At the r²SCAN+rVV10 level, a slab model of the tetragonal Hf0.5Zr0.5O2 (100) surface (P42/nmc, free-standing, 8 cation layers) (indexed on a 3.6 × 3.6 × 5.2 Å cell, Hf and Zr in alternate planes, with 1 × (O replaced by NH) on each face per 37 Å² cell) (remark: not checked against measurements; the film left that phase as it relaxed, and what it became depends on the search; rough, as the bare film leaves this phase) shows a total-energy change per substitution of NH for O on the bare film, with uptake of NH3 and release of H2O (negative when energetically favoured) of 1.197 eV.

At the HSE06 on r²SCAN+rVV10 geometries level, a free-standing (001) film of 6 cation layers cut from polar orthorhombic (Pca21) HfO2 (polar axis c, with 2 × (O added as a peroxide) on each face per 26 Å² cell, faces named by its polarization as cut) (remark: not checked against measurements; the film left that phase as it relaxed, and what it became depends on the search; rough, as the bare film leaves this phase) shows an adsorption energy per O atom as peroxide, relative to the bare film and O2 (negative if favorable) of 0.493 eV.

According to LDA on r²SCAN+rVV10 geometries, a freestanding (011)-oriented ZrO2 thin film 8 cation layers thick, cut from the ferroelectric orthorhombic Pca2_1 phase (polar axis c, with 2 × (O replaced by 2 F) on each face per 38 Å² cell) (remark: not checked against measurements; includes the effect of the field from its faces' net charge; it may have no barrier to the lower form; rough, as the bare film leaves this phase; only metastable) has a reaction energy relative to the bare film per O replaced by 2 F, consuming HF and releasing H2O (negative if favorable) of -2.005 eV.